intermetallic NiCu [No. 156] (at 8 GPa) was studied in GGA-PBEsol, where its relative volume variation equals -3.698 %.